First-principles data

Formula  Space group  Theory  Result
Y₃AlVS₇  P6₃, No. 173  r2SCAN  electrons per atom (filled shells, Y 4d) 1.7; electrons per atom (filled shells, Al 3p) 1.6; electrons per atom (filled shells, V 3d) 3.8; band centre from the valence band top (filled shells, V 3d) -1.44 eV; electrons per atom (filled shells, S 3p) 4.8; band centre from the valence band top (filled shells, S 3p) -3.48 eV
SrZn₂AlSn  I4mm, No. 107  r2SCAN  states at Fermi level with spin-orbit coupling 0.24 per eV per atom
SrAgMgF₆  P4₂nm, No. 102  r2SCAN  energy of formation -3.0 eV/atom
Sr₂Pt₄In₃Ga  P4̄m2, No. 115  r2SCAN  interband ε2 (0.5 eV) 89; interband ε2 (0.75 eV) 57; interband ε2 (1 eV) 34; interband ε2 (1.25 eV) 23; interband ε2 (1.5 eV) 19; interband ε2 (2 eV) 14
Sr2Au4Ga3Ge  P-4m2  r2SCAN  plasma frequency 4.83 eV; rms Fermi velocity 7.16 ×10⁵ m/s; resistivity times mean free path 15.6 ×10⁻¹⁶ Ω m²; lowest plasma frequency 2.66 eV; highest plasma frequency 5.60 eV; resistivity times mean free path along best axis 11.4 ×10⁻¹⁶ Ω m²
Ta₂Mn₃Ge  P6₃/mmc, No. 194  r2SCAN  unscreened plasma energy of free electrons 2.52 eV; lowest plasmon 20.71 eV; sunlight absorbed by an opaque piece 40 %; daylight through a 10 nm film 19 %; width of hyperbolic range 0.00 eV; mean interband ε2 from 800 to 2500 nm 52
NpP₂S₆  P4₂/m, No. 84  r2SCAN+rVV10  sizes of spin moments (with spin-orbit coupling, Np) 2.78 μB
EuMg₂As₂  P3̄m1, No. 164  r2SCAN  magnetisation 0.67 T; spin polarisation at Fermi level 100 %
Hf₃CoPd₂Al₃  P6̄2m, No. 189  r2SCAN  states at the Fermi level per eV per atom of its element (Hf 5d) 0.75; states at the Fermi level per eV per atom of its element (Co 3d) 1.10; states at the Fermi level per eV per atom of its element (Pd 4d) 0.19; states at the Fermi level per eV per atom of its element (Al 3p) 0.52
Tl₃Sc₂UTe₆  C2/m, No. 12  r2SCAN+rVV10  electrons per atom (filled shells, U 5f) 3.2; band centre from the valence band top (filled shells, U 5f) -0.23 eV; electrons per atom (filled shells, Te 5s) 1.7; band centre from the valence band top (filled shells, Te 5s) -11.29 eV; electrons per atom (filled shells, Te 5p) 4.5; band centre from the valence band top (filled shells, Te 5p) -2.80 eV
Y₄Pt₂Ag  R3̄m, No. 166  r2SCAN  elastic constant (C11) 115 GPa; elastic constant (C12) 78.0 GPa; elastic constant (C13) 69.1 GPa; elastic constant (C33) 112 GPa; elastic constant (C44) 36.9 GPa; elastic constant (C14) 4.8 GPa
Y₃CuSiSe₇  P6₃, No. 173  r2SCAN  elastic constant (C11) 111 GPa; elastic constant (C12) 37.9 GPa; elastic constant (C13) 46.4 GPa; elastic constant (C33) 67.0 GPa; elastic constant (C44) 32.3 GPa
Cs₂Ag₂TiTe₄  C222, No. 21  HSE06  calculated band gap 1.6 eV
Y₃MgCu₄  R3̄m, No. 166  r2SCAN  wavelength (dip in reflectance) 430 nm; reflectance (dip in reflectance) 31 %
Sc₅MgRh₄  P4/mmm, No. 123  r2SCAN  plasma frequency 3.56 eV; rms Fermi velocity 4.85 ×10⁵ m/s; resistivity times mean free path 20.1 ×10⁻¹⁶ Ω m²; lowest plasma frequency 3.47 eV; highest plasma frequency 3.61 eV; resistivity times mean free path along best axis 19.0 ×10⁻¹⁶ Ω m²
MgVTeO₆  P3̄1c, No. 163  r2SCAN  electron mass (in the ab plane) 2.2 m_e